Computed values

* zircon-type HfSiO4, hydrogen at an interstitial site neighboring hydrogen at an interstitial site, charge -1, spin 1/2, about C2 symmetry, nucleus: O with 1 Si at 1.70 Å and 2 Hf at 2.10 to 2.22 Å, 2.57 Å from the atom with the most spin, mean of 2 alike: HSE (remark: this charge is never the stable one) atomic p spin population ρp (PAW sphere) 0.013 electrons
* gas-phase dissociative ionization e⁻ + AlH2(NHtBu) → AlH(NHtBu)⁺ + H + 2 e⁻: ωB97M-V//ωB97X-D3(BJ) (remark: not checked against measurements) thermochemical threshold at 0 K 9.75 eV
* an O vacancy near the interface of HfO2/SiO2 on Si0.75Ge0.25(001) strained to Si, 0.3 Å into the Si0.75Ge0.25 from interface 1, the upper (001) face of Si0.75Ge0.25 against SiO2, total charge 0, reaction: Si-Si + NH3 → Si-NH2 + H-Si: r2SCAN+rVV10 (remark: one path at one site in one model; not checked against measurements) barrier for the forward reaction 3.76 eV, reverse barrier 1.34 eV, reaction energy, ΔE 2.42 eV
* regular Si-O bond near the a-SiO2/a-InGaZnO4 interface, 0.1 Å into the amorphous InGaZnO4 from interface 2, total charge 0, reaction: Si-O + H2 → Si-H + H-O: HISS (remark: one path at one site in one model; an end point may not be fully relaxed; more than one step, with one saddle converged; the path dips below its end; the products have a lower arrangement; not checked against measurements) reverse barrier 0.52 eV
* m-HfO2, phosphorus substituting for oxygen, threefold-coordinated O site, charge state +5, P relaxed off-site into an interstitial–vacancy-like configuration, free-carrier scattering neglected, defect concentration 1×10²⁰ cm⁻³: HSE06 (partly with r2SCAN force constants) + T-matrix and Boltzmann transport (remark: the same calculation in r2SCAN missed its lab check on dopants that give free carriers; the defect's scattering is probably a little low; the host's anharmonic force constants fit less well than usual) mode-averaged phonon-defect scattering rate at 1.5 THz with only the interatomic force constants (IFCs) perturbed 16 ns⁻¹, mode-averaged phonon-defect scattering rate at 2 THz with only the interatomic force constants (IFCs) perturbed 56 ns⁻¹, mode-averaged phonon-defect scattering rate at 3 THz with only the interatomic force constants (IFCs) perturbed 140 ns⁻¹, mode-averaged phonon-defect scattering rate at 4 THz with only the interatomic force constants (IFCs) perturbed 160 ns⁻¹, mode-averaged phonon-defect scattering rate at 6 THz with only the interatomic force constants (IFCs) perturbed 190 ns⁻¹, mode-averaged phonon-defect scattering rate at 8 THz with only the interatomic force constants (IFCs) perturbed 210 ns⁻¹
* H2S adsorbed on α-cristobalite SiO2(101) with 4.9 F per nm², molecular adsorption, coverage 0.61 nm⁻²: r2SCAN+rVV10 energy cost of deforming the surface to its adsorbed geometry 0.01 eV, E(adsorbate in adsorbed geometry) − E(relaxed free adsorbate) 0.00 eV, adsorbate-surface interaction energy relative to the deformed fragments -0.26 eV, E_ads,nl (nonlocal dispersion part of the adsorption energy) -0.11 eV, change in zero-point energy upon adsorption 0.03 eV, top harmonic vibrational wavenumber of the adsorbate 2709 cm⁻¹
* Ru2Al3 in I4/mmm, O migration by the interstitial mechanism: RPBE on rescaled r2SCAN geometries (remark: not checked against measurements) migration barrier for 3D diffusion without ZPE correction 2.21 eV, migration energy Em for three-dimensional diffusion including r2SCAN ZPE 2.19 eV
* amorphous InGaZnO_x (In/Ga/Zn molar ratio 1/1/4), O atom (neighbours Ga at 1.84 Å (which has 3 O), Ga at 1.89 Å (4 O), In at 2.14 Å (2 O); 3.08 Å from the defect) at an O vacancy holding one H (charge -1; as H on metal; the missing O was bonded to 1 Ga and 2 Zn; nearest metals Ga at 1.9 Å, Zn at 2.0 Å, Zn at 2.5 Å, Zn at 3.5 Å and Zn at 3.6 Å): HSE06 on r2SCAN geometries (remark: such values missed their lab check; a learned potential made the glass; metals trap two of the electrons, and in HSE06 such forms are almost never as stable as charge +1; includes a lasting rearrangement of the glass) nuclear quadrupole coupling constant C_Q of ¹⁷O 4.48 MHz, asymmetry ηQ of the quadrupole coupling tensor 0.67
* orthorhombic Hf0.5Zr0.5O2(100) on amorphous SiO2, O atom (bonded to 2 Zr at 2.10 to 2.20 Å and 2 Hf at 2.28 to 2.42 Å; 2.1 Å from the defect's centre; 2.5 Å into the orthorhombic Hf0.5Zr0.5O2 from the interface) at an O vacancy (charge +2; 3.0 Å into the orthorhombic Hf0.5Zr0.5O2 from the interface) in a stack: HSE06 ΔSCF (remark: atoms' shifts narrowly missed their lab check; one small model of the interface; the alloy is an ordered stand-in) core-level O 1s binding-energy shift (relative to the mean line inside the orthorhombic Hf0.5Zr0.5O2 without the defect) 0.65 eV
* dissociation of adsorbed SiCl3F into SiCl3* and F* on Si-terminated NbSi2(10-12): harmonic transition-state theory on r2SCAN+rVV10//rev-vdW-DF2 (remark: the same calculation in rev-vdW-DF2 missed its lab check on barriers; the saddle is mainly another motion than the bond's breaking) decadic logarithm of the forward rate coefficient in s⁻¹ at 200 °C 5.1, decadic logarithm of the forward rate coefficient in s⁻¹ at 300 °C 6.3, decadic logarithm of the forward rate coefficient in s⁻¹ at 400 °C 7.1, log10 of the reverse reaction rate per site in s⁻¹ at unit coverages and 300 °C 2.6, log10 of the reactive uptake coefficient per gas-surface collision at T = 300 °C -6.7
* SiMeCl3 adsorbed on bare RuAl(110), molecular adsorption, coverage 1.00 nm⁻²: r2SCAN+rVV10 (remark: at best metastable, as a reacted form is lower in r2SCAN+rVV10) net charge of the adsorbed species by Bader partitioning -0.04 e, work function shift upon adsorption -0.75 eV
* hydroxylated wurtzite ZnO(0001), with 5.6 bridging OH per nm², reaction OH* + EtSH → SEt* + H2O (surface group's replacement), 1.08 nm² cell: ωB97M-V//r2SCAN+rVV10 (remark: not checked against measurements; the polar slab has an unscreened field) ΔE_ads before reaction (negative if bound) -0.63 eV
* underdense amorphous InGaZnO4 of density 5.24 g/cm³, In atom (bonded to 5 O; to 6 O without the defect; 2.49 Å from the defect) at an O vacancy (charge 0; the missing O was bonded to 2 In, 1 Ga and 1 Zn; nearest metals Ga at 1.6 Å, Zn at 1.7 Å, In at 2.5 Å, In at 3.2 Å and Ga at 3.8 Å): HSE06 on r2SCAN geometries (remark: such values missed their lab check, which had only other elements; a learned potential made the glass) nuclear quadrupole interaction constant C_Q(¹¹⁵In) -267 MHz
* a-Al2O3 with an OH site density of 7.2 sites/nm², reaction [C2H3O2]* + Ru(EtCp)2 → EtCp* + [C2H3O2]Ru(EtCp)* (Ru(EtCp)2 = bis(ethylcyclopentadienyl)ruthenium) at a full inhibitor layer of acetic acid (bound by AcOH + OH* → C2H3O2* + H2O; 5.4 per nm²), cell footprint 1.11 nm², gas pressure set to 10 Pa: transition-state theory on HSE06-D3(BJ)//r2SCAN+rVV10 (remark: not checked against measurements; crowded by its periodic images; from a constrained structure, not a true saddle; one patch of a glass that a learned potential made; the final products' energy is unknown; the reference layer relaxed to a lower form; the slab has a lower form; with estimated vibrations) log10 of the net rate per site in s⁻¹ at 150 °C, ignoring competing reactions -58.8, log10 of the net rate per site in s⁻¹ at 250 °C, ignoring competing reactions -48.1, log10 of the net rate per site in s⁻¹ at 350 °C, ignoring competing reactions -40.7
* F in place of one Cu atom in the top plane of the Cu(111) surface, F relaxes off the site: BEEF-vdW on rescaled rev-vdW-DF2 geometries (remark: the same calculation in rev-vdW-DF2 missed its lab check on pure metals) incorporation energy of F in place of Cu (F supplied by gaseous HF minus ½ H2, displaced atom going to crystalline Cu) 0.18 eV, ΔE_seg (this site minus the equivalent site at 4.1 Å depth) -1.47 eV
* substitutional Ge on the B site (Ge_B) in freestanding monolayer h-BN: HSE (remark: the conduction band edge is a weakly bound state; such values missed their lab check) donor level (0/+) below Ec 4.80 eV, acceptor level (-/0) below Ec 2.35 eV